First-principles data

rev-vdW-DF2 predicts that Sb₂AsSe₂ [C2/m, #12] has a density of states within about 0.4 eV of the Fermi level of 0.122 states/eV per atom.